When the (10-10) facet of Ta2Nb (P-3m1) (12.0 Å thick layer) is calculated with WC, the N(E) within ~0.2 eV of EF is 1.487 states/eV per atom.

We ran HSE12 on the (11-20) facet of Mg2SeTe (R3m) (10.9 Å thick layer) and found that its calculated Eg^dir is 3.389 eV.